Simulation summary

| compound | space group | case | theory | remark | result |
|---|---|---|---|---|---|
| Cd2Sn2BiAs3 | C2 | - | SOGGA | - | ΔHf 0.01 eV atom⁻¹ |
| tetragonal MgZrZn | No. 129 | - | LDA | - | average DOS within approximately ±0.2 eV of the Fermi level 0.586 states/eV per atom |
| AlB2-type titanium diboride | - | -0.75% [11-20] uniaxial strain | r2SCAN | - | average DOS within approximately ±0.2 eV of the Fermi level 0.130 states/eV per atom; strain energy 0.989 meV/atom; uniaxial stress (tension positive) -5.001 GPa |
| Heusler Co2MnSb | Fm-3m | at 1.5 GPa | PBEsol | - | magnetic moment 1.46 μB per atom |
| tetragonal HgZn4Te5 | No. 119 | sheared by +3.6% between the [100] and [001] axes | r2SCAN | - | theoretical band gap Eg 1.08 eV |
| rhombohedral MgCN2 (magnesium cyanamide) | No. 166 | -1% (11-20) biaxial strain | HSE12s | - | theoretical band gap Eg 5.27 eV |
| cubic NbPt3 | No. 221 | fixed NbRh3 cell | PBEsol | - | average DOS within approximately ±0.2 eV of the Fermi level 1.206 states/eV per atom; average Fermi velocity 2.830 10⁵ m/s |
| rhombohedral RbYSTe | No. 160 | - | HSE06 | without LO-TO splitting | highest Γ-point phonon frequency 238 cm^-1 |